We ran RPBE on rescaled r2SCAN geometries on He migration by the interstitial mechanism in WC (space group P-6m2) (remark: not checked against measurements) and found that its migration barrier for diffusion along [001] (without zero-point energy) is 0.87 eV and its migration barrier for diffusion along [001] (with zero-point energy from r2SCAN) is 0.87 eV.